Calculated properties

SrInAlTeSe3 in Aem2 was studied in PET-OMAD-S (machine-learned potential), where its volume equals 29.3 Å³/atom. Ba2SrCl6 in P-62m (+4.5% shear strain between [1-100] and [0001]) was studied in r2SCAN+D3(BJ)-ATM, where its static dielectric constant κ equals 9.3.